Computed values

[r2SCAN-D4/SMD//B3LYP-D4] aqueous oxidation of the Si-Si bond of SiH2(OH)-SiH2CH3 (a cluster model of carbon-doped silicon) by HO2⁻, with 3 extra water molecules treated explicitly, 1 mol L⁻¹ etchant, oxidation via a multistep mechanism (remark: this method missed its lab check; the change with temperature is unreliable): log10 of the Eyring rate per bond in s⁻¹ (80 °C, 1 mol/L of etchant) = 7.6
[LC-ωPBE-D3(BJ)/SMD//B3LYP-D4] SiH-NH + H3PO4 reaction (aq, Si–N cleavage, corner site of the Si4(NH)6 cage model of silicon nitride, other corners bearing H), microsolvated by 3 additional H2O, c(etchant) = 1 mol/L, direct path without an adduct (remark: this method missed its lab check; the change with temperature is unreliable; ωB97M-V's Si-N barriers are far below those from measured etch rates): log10 of the Eyring rate per bond in s⁻¹ (80 °C, 1 mol/L of etchant) = 10.5, log10 of the Eyring rate per bond in s⁻¹ (160 °C, 1 mol/L of etchant) = 9.5
[ωB97M-V/C-PCM//B3LYP-D4] aqueous cleavage of the Si-O bond of Si(CH3)-O at a corner of the cage Si4O6, whose other corners bear H (a cluster model of a low-k organosilicate) by HF2⁻, 3 additional explicit water molecules, 1 M etchant, associative mechanism (remark: this method missed its lab check; the change with temperature is unreliable): log10 of the Eyring rate per bond in s⁻¹ (80 °C, 1 mol/L of etchant) = 3.8
[PBE0-D3(BJ)/SMD//B3LYP-D4] breaking of the Ga-As bond in a cluster model of GaAs, GaCl2(H2O)-AsH2, on reaction with OH⁻ in the aqueous phase, hydrolysis reaction, 3 additional explicit waters, etchant concentration 1 mol/L (remark: this method missed its lab check; the change with temperature is unreliable; the metal has fewer neighbors than in many solids, so may react far more easily than its film; the metal may hold too few waters; ωB97M-V's barriers on metals are below measured ones): log10 of the Eyring rate per bond in s⁻¹ (80 °C, 1 mol/L of etchant) = -3.6
[r2SCAN-D4/SMD//B3LYP-D4] the aqueous cleavage of the Si-O bond of Si(CH2Cl)(OH)2-OSiH3 (a cluster model of a low-k film or a silane's monolayer) by HF with H3O⁺, 3 further explicit waters, etchant at 1 mol/L, its parts already together, associative path (remark: this method missed its lab check; the change with temperature is unreliable): log10 of the Eyring rate per bond in s⁻¹ (80 °C, 1 mol/L of preassociated etchant) = 1.6
[ωB97M-V/C-PCM//B3LYP-D4] the aqueous cleavage of the Si-Si bond of Si(SiH3)2(OH)-SiH3 (a cluster model of silicon) by two HF, 3 further explicit waters, etchant at 1 mol/L, its parts already together, associative path (remark: this method missed its lab check; the change with temperature is unreliable): log10 of the Eyring rate per bond in s⁻¹ (80 °C, 1 mol/L of preassociated etchant) = -6.1
[ωB97M-V/C-PCM//B3LYP-D4] the aqueous cleavage of the Si-Br bond of Si(SiH3)3-Br (a cluster model of silicon after a halogen's etch) by HF, 1 further explicit water, etchant at 1 mol/L, associative path (remark: this method missed its lab check; the change with temperature is unreliable; rough, as its top isn't a saddle): log10 of the Eyring rate per bond in s⁻¹ (80 °C, 1 mol/L of etchant) = -1.4
[LC-ωPBE-D3(BJ)/SMD//B3LYP-D4] the aqueous cleavage of the Si-O bond of Si(OSiH3)F2-OSiH3 (a cluster model of SiO2) by acetic acid, 3 further explicit waters, etchant at 1 mol/L, associative path (remark: this method missed its lab check; the change with temperature is unreliable): log10 of the Eyring rate per bond in s⁻¹ (80 °C, 1 mol/L of etchant) = -1.0
[r2SCAN-D4/SMD//B3LYP-D4] aqueous cleavage of the As-O bond of As(OH)2-OAs(OH)2 (a cluster model of the native oxide of a III-V compound of As) by HF with H3O⁺, adduct-free direct pathway, 1 M etchant as a preformed complex, 3 added explicit waters (remark: this method missed its lab check; the change with temperature is unreliable): log10 of the Eyring rate per bond in s⁻¹ (80 °C, 1 mol/L of preassociated etchant) = 3.9
[ωB97M-V/C-PCM//B3LYP-D4] oxidation of the SiGe model compound Si(GeH3)F2–H at the Si–H bond with HO2⁻ in aqueous solution, with 3 extra water molecules treated explicitly, 1 mol L⁻¹ etchant, oxidation via a multistep mechanism (remark: this method missed its lab check; the change with temperature is unreliable; probably too high, as this functional overestimates saddles with a long O-O bond): log10 of the Eyring rate per bond in s⁻¹ (80 °C, 1 mol/L of etchant) = 0.8
[r2SCAN-D4/SMD//B3LYP-D4] the aqueous cleavage of the Si-H bond of SiF3-H by HF, 3 further explicit waters, etchant at 1 mol/L, associative path (remark: this method missed its lab check; the change with temperature is unreliable): log10 of the Eyring rate per bond in s⁻¹ (80 °C, 1 mol/L of etchant) = 7.0
[PBE0-D3(BJ)/SMD//B3LYP-D4] aqueous-phase scission of the indium–nitrogen bond in In(OH)2(H2O)-NH2 (a molecular model for InN) by HBr, pathway with the new ligand coordinating to the metal first, 3 additional explicit waters, preformed etchant complex at 1 mol/L (remark: this method missed its lab check; the change with temperature is unreliable; the metal has fewer neighbors than in many solids, so may react far more easily than its film; the metal may hold too few waters; ωB97M-V's barriers on metals are below measured ones): log10 of the Eyring rate per bond in s⁻¹ (80 °C, 1 mol/L of preassociated etchant) = 6.2
[ωB97M-V/C-PCM//B3LYP-D4] the aqueous cleavage of the Si-O bond of SiF3-OSiH3 (a cluster model of SiO2) by HF with HCl, 3 further explicit waters, etchant at 1 mol/L, its parts already together, associative path (remark: this method missed its lab check; the change with temperature is unreliable): log10 of the Eyring rate per bond in s⁻¹ (80 °C, 1 mol/L of preassociated etchant) = 2.1
[DLPNO-CCSD(T)/CBS//B3LYP-D4 plus ωB97M-V/SMD solvation] the aqueous cleavage of the Si-C bond of SiF3-CH2SiH3 (a cluster model of SiC or SiCO) by HF2⁻, 3 further explicit waters, etchant at 1 mol/L, associative path (remark: this method missed its lab check; the change with temperature is unreliable): log10 of the Eyring rate per bond in s⁻¹ (80 °C, 1 mol/L of etchant) = -6.4
[PBE0-D3(BJ)/SMD//B3LYP-D4] breaking of the Sn-O bond in a cluster model of SnO2, Sn(OH)3-OSn(OH)3, on reaction with OH⁻ in the aqueous phase, hydrolysis reaction, 2 additional explicit waters, etchant concentration 1 mol/L (remark: this method missed its lab check; the change with temperature is unreliable; the metal has fewer neighbors than in many solids, so may react far more easily than its film; the metal may hold too few waters; ωB97M-V's barriers on metals are below measured ones; forms with a further bridge, which can be much lower, were left out): log10 of the Eyring rate per bond in s⁻¹ (80 °C, 1 mol/L of etchant) = 6.3
[r2SCAN-D4/SMD//B3LYP-D4] the aqueous cleavage of the Si-O bond of Si(NH2)3-OSiH3 (a cluster model of silicon oxynitride) by HF, 3 further explicit waters, etchant at 1 mol/L, associative path (remark: this method missed its lab check; the change with temperature is unreliable; probably overstates the barrier, as another protonated group would leave first): log10 of the Eyring rate per bond in s⁻¹ (80 °C, 1 mol/L of etchant) = 1.6
[r2SCAN-D4/SMD//B3LYP-D4] Zr-N cleavage by aqueous OH⁻ etchant on surface-oxidized Zr nitride (surface cluster model Zr(OH)3-NH2), hydrolysis reaction, 3 additional explicit waters, etchant concentration 1 mol/L (remark: this method missed its lab check; the change with temperature is unreliable; the metal has fewer neighbors than in many solids, so may react far more easily than its film; the metal may hold too few waters; ωB97M-V's barriers on metals are below measured ones): log10 of the Eyring rate per bond in s⁻¹ (80 °C, 1 mol/L of etchant) = 7.4
[r2SCAN-D4/SMD//B3LYP-D4] aqueous-phase oxidation of Si(GeH3)F2-GeH3 (a cluster representing SiGe) at the Si-Ge bond by the HO2⁻ ion, with 3 extra water molecules treated explicitly, 1 mol L⁻¹ etchant, oxidation via a multistep mechanism (remark: this method missed its lab check; the change with temperature is unreliable; another path, with a much lower barrier, may be taken instead; ωB97M-V's barriers for Ge and SiGe are far above those from measured etch rates): log10 of the Eyring rate per bond in s⁻¹ (80 °C, 1 mol/L of etchant) = 8.1
[LC-ωPBE-D3(BJ)/SMD//B3LYP-D4] splitting of the Si–Br bond in SiH(SiH3)2–Br (a cluster mimicking Si after halogen-based etching) by molecular water under aqueous conditions, 3 additional explicit water molecules, pure water, associative mechanism (remark: this method missed its lab check; the change with temperature is unreliable; rough, as its top isn't a saddle): log10 of the Eyring rate per bond in s⁻¹ (80 °C, in pure water) = 8.4, log10 of the Eyring rate per bond in s⁻¹ (160 °C, in pure water) = 8.0
[PBE0-D3(BJ)/SMD//B3LYP-D4] the aqueous cleavage of the Ti-O bond of Ti(OH)3-OTi(OH)3 (a cluster model of TiO2) by NH2OH (by its O), 3 further explicit waters, etchant at 1 mol/L, direct path with no adduct (remark: this method missed its lab check; the change with temperature is unreliable; rough, as its top isn't a saddle; a lower path may exist; the metal has fewer neighbors than in many solids, so may react far more easily than its film; the metal may hold too few waters; ωB97M-V's barriers on metals are below measured ones; forms with a further bridge, which can be much lower, were left out): log10 of the Eyring rate per bond in s⁻¹ (80 °C, 1 mol/L of etchant) = 6.8
[PBE0-D3(BJ)/SMD//B3LYP-D4] HF-promoted Si–N hydrolysis of the silicon nitride model cluster Si(NH2)3-N(SiH3)2 in water, 3 additional explicit water molecules, 1 M etchant, associative mechanism (remark: this method missed its lab check; the change with temperature is unreliable; probably overstates the barrier, as another protonated group would leave first; ωB97M-V's Si-N barriers are far below those from measured etch rates): log10 of the Eyring rate per bond in s⁻¹ (80 °C, 1 mol/L of etchant) = -0.1
[LC-ωPBE-D3(BJ)/SMD//B3LYP-D4] breaking of the Ge-Si bond in a cluster model of SiGe, Ge(SiH3)2(OH)-SiH3, on reaction with HF2⁻ in the aqueous phase, microsolvated by 3 additional H2O, c(etchant) = 1 mol/L, direct path without an adduct (remark: this method missed its lab check; the change with temperature is unreliable; a structure keeps a stray imaginary mode; ωB97M-V's barriers for Ge and SiGe are far above those from measured etch rates): log10 of the Eyring rate per bond in s⁻¹ (80 °C, 1 mol/L of etchant) = -12.8
[r2SCAN-D4/SMD//B3LYP-D4] aqueous oxidation of the Si-Si bond of SiF-Si at a corner of a ten-atom cage cut from silicon and capped with H, as on a (111) face (a cluster model of silicon) by peracetic acid, with 3 extra water molecules treated explicitly, 1 mol L⁻¹ etchant, oxidation via a multistep mechanism (remark: this method missed its lab check; the change with temperature is unreliable): log10 of the Eyring rate per bond in s⁻¹ (80 °C, 1 mol/L of etchant) = 2.0
[DLPNO-CCSD(T)/CBS//B3LYP-D4 plus ωB97M-V/SMD solvation] the aqueous cleavage of the Ga-As bond of Ga(OH)2(H2O)-AsH2 (a cluster model of GaAs) by acid hydrolysis with H3O⁺, 3 further explicit waters, etchant at 1 mol/L, hydrolysis (remark: this method missed its lab check; the change with temperature is unreliable; the metal has fewer neighbors than in many solids, so may react far more easily than its film; the metal may hold too few waters; ωB97M-V's barriers on metals are below measured ones): log10 of the Eyring rate per bond in s⁻¹ (80 °C, 1 mol/L of etchant) = 0.4, log10 of the Eyring rate per bond in s⁻¹ (160 °C, 1 mol/L of etchant) = 0.7